Calculated properties

crystal; symmetry; system; functional; remark; result
indium gallium oxide (amorphous, 1 In per 2 Ga); -; "Ga atom (neighbours O at 1.87, 1.92, 1.96 and 2.00 Å; H at 1.70 Å; nearest metal In at 3.05 Å; 1.7 Å from the defect) at an O vacancy with one H 2.7 Å away (charge -1; as H on metal; the missing O was bonded to 1 In and 2 Ga; the metals nearest to the vacant site are Ga at 0.8 Å, In at 2.3 Å, Ga at 2.8 Å, Ga at 3.2 Å and Ga at 3.5 Å)"; r²SCAN; "such values missed their lab check; a learned potential made the glass; metals trap two of the electrons, and in HSE06 such forms are almost never as stable as charge +1"; "⁷¹Ga quadrupolar coupling constant C_Q 28.5 MHz; ηQ 0.04"
amorphous multicomponent oxide with In, Ga and Zn cations in a mole ratio of 3:2:1; -; "Ga atom (bonded to 5 O; to 4 O without the defect; 3.95 Å from the defect) at an O vacancy holding one H (charge +1; as H on metal; the missing O was bonded to 3 In and 1 Ga; nearest metals In at 2.1 Å, In at 2.3 Å, In at 2.3 Å, Ga at 2.4 Å and Ga at 3.7 Å)"; LAK on r2SCAN geometries; "such values missed their lab check; a learned potential made the glass"; ⁷¹Ga quadrupolar coupling constant C_Q -8.0 MHz
interstitial H in amorphous In2O3 (in cells of 150 atoms); -; charge: -1, H–In bonds: 2.00 Å and 2.09 Å, nearest O to H: 2.36 Å; r²SCAN; "a learned potential made the glass; this method's wavenumbers just missed their lab check"; "ω_max of H (harmonic) 1079 1/cm; Bader charge of the hydrogen atom -0.47 e"
pristine Co(0001); -; "Cl atom (bonded to Zr, and to Co of the surface; one of 2 alike) of intact adsorbed ZrCl4, at a coverage of 1.19/nm²"; RPBE ΔSCF on r2SCAN+rVV10 geometries; its lab check passed, but had no case like this; Cl 2p3/2 binding energy (referenced to the Fermi level, calibrated to one measured line) 198.49 eV
alpha-quartz GeO2; -; boron incorporated on the germanium sublattice, charge -1, C2 symmetry, local vibrational mode: the highest of 4, in a phonon gap; PBEsol at r2SCAN's lattice; its lab check passed, but had no case like this; harmonic vibrational frequency 777 1/cm
layered hexagonal (held flat) GaN with Lu on 33.3% of the cation sites; -; clamped to the wurtzite phase's (0001) plane at -3% biaxial strain, one quasi-random Ga32Lu16N48 cell; HSE06 on r2SCAN+rVV10 geometries; not checked against measurements; ΔE vs. wurtzite film 447.3 meV per formula unit
m-HfO2; -; oxygen self-interstitial paired with tin incorporated on the hafnium sublattice, charge -1, spin 1/2, about C1 symmetry, nucleus: Hf with 8 O at 2.05 to 2.33 Å, 2.18 Å from the atom with the most spin; r2SCAN on HSE06 geometries; "this charge is never the stable one; the isotropic part lacks core polarization"; "isotropic component of the ¹⁷⁷Hf hyperfine tensor -19.3 MHz; dipolar ¹⁷⁷Hf hyperfine coupling constant T (A∥ = a_iso + 2T) -0.64 MHz"
4H-SiC; -; germanium incorporated on the silicon sublattice paired with aluminum incorporated on the silicon sublattice, 4H polytype, q = 0, S = 1/2, Si(h)–Si(h) sites, near-C1 symmetry; DD-PBE0 on HSE06 geometries; probably depends on the cell's size; "sum of Al atomic spin populations 0.02 electrons; sum of C atomic spin populations 0.94 electrons; sum of Ge atomic spin populations 0.01 electrons; sum of Si atomic spin populations 0.03 electrons"
reaction Si3H8* → SiH3SiHSiH3* + H* on Si-terminated tetragonal WSi2(112) precovered with 9.6 CO per nm²; -; A = 1.24 nm²; harmonic transition-state theory on rev-vdW-DF2; "this method missed its lab check on clean surfaces' barriers; the surface itself rearranges; the layer rearranges into a lower form than its reference; the layer has a lower arrangement that the search missed; counts from the reactant's rearranged layer; the top may be too high, as its layer is in a higher form than the reactant's; the search may have missed a lower arrangement of the layer; may include a further rebuilding of the surface; the layer is metastable"; "lg(k_fwd/s⁻¹) at 200 °C -10.8; lg(k_fwd/s⁻¹) at 300 °C -6.8; lg(k_fwd/s⁻¹) at 400 °C -4.1"
pristine W(110); -; "C atom (in C5H4; bonded to H and 2 C, and to W of the surface; one of 2 alike) of the adsorbed product of the step C5H5* → C5H4* + H* (earlier: Cp is adsorbed alone), at a coverage of 0.88/nm²"; RPBE ΔSCF on r2SCAN+rVV10 geometries; "its lab check passed, but had no case like this; the product may have lower forms"; C 1s binding energy (referenced to the Fermi level, calibrated to one measured line) 284.72 eV
Si2N2O; Cmc21; Mn on Si's site, charge -1, spin 2, about C1 symmetry, nucleus: Si with 1 O at 1.63 Å and 3 N at 1.68 to 1.73 Å, 2.96 Å from the atom with the most spin; PBEsol on HSE06 geometries; the isotropic part lacks core polarization; "²⁹Si isotropic hf coupling (Axx + Ayy + Azz)/3 -5.99 MHz; anisotropic HF interaction constant b for ²⁹Si (defined by A∥ = a + 2b) -0.63 MHz"
P on the Si site at the coincidence interface between tetragonal MoSi2(110) and Ta-terminated TaN(0001) in the WC structure; -; one solute atom per 0.71 nm², with TaN strained 2.8% and 2.5% to fit a 4:9 surface-cell match at 0.1° rotation; r²SCAN; "not checked against measurements; an idealized interface, with no sites tried inside the TaN; the host has moments that may be an artifact; the conductor would break within itself first"; free surface segregation energy, bulk MoSi2 substitutional site → MoSi2 fracture surface (negative when surface-bound) -0.37 eV